Calculated properties

[r2SCAN] ThMgSbN (space group P4/nmm): volume = 22.5 Å3/atom
[r2SCAN+U] Ca10CoCr9O40 (space group P1, No. 1) (remark: the magnetic order is undecided): site magnetic moment (max.) = 2.59 μB, volume magnetization μ0M = 0.00 T, ferromagnetic stabilization energy relative to the lowest competing magnetic order = -1 meV per magnetic atom
[HSE06] GaScO3 (space group P6_3/mmc, No. 194): calculated minimum direct band gap = 4.80 eV, calculated electronic band gap Eg with SOC included = 4.70 eV, mass density = 4.92 g/cc, energy above the convex hull of competing phases = 12 meV/atom
[r2SCAN] (100)-oriented ordered In0.625Ga0.25Al0.125As surface (space group I-4m2, No. 119): surface energy γ = 0.62 J/m²
[a search for hops corrected in HSE06 (with a learned potential, which alone relaxed some or all structures)] Sc2Ge2O7 (space group Fd-3m, No. 227), ion: H, by: interstitial, directions: 3: HSE06 3D percolation barrier for interstitial H migration = 0.54 eV
[r2SCAN] Cd5OS4 (space group I-4m2, No. 119): volume = 23.1 Å3/atom
[r2SCAN0] ScMg15BiSi7O32 (space group Cm, No. 8): volume = 9.7 Å3/atom
[r2SCAN] GaNiSi (space group F-43m, No. 216), point defect H_i (remark: in a cell of 12 atoms): volume occupied by a single inserted H atom = 2.8 Å^3
[r2SCAN] CuRb3Si4 (space group Pmmn, No. 59): ΔHf = -0.13 eV/atom
[r2SCAN] In2PtLa (space group Cmcm, No. 63), neutral point defect v_In: vacancy-induced change in total magnetic moment = 0.00 μB
[HSE06] CuK4Cl5 (space group C2/m, No. 12): calculated minimum direct band gap = 4.89 eV
[r2SCAN+rVV10] RbKNa2Bi2Si2O13C2 (space group P1, No. 1): mass density = 4.63 g/cc, energy above the convex hull of competing phases = 46 meV/atom, cohesion energy = 5.16 eV/atom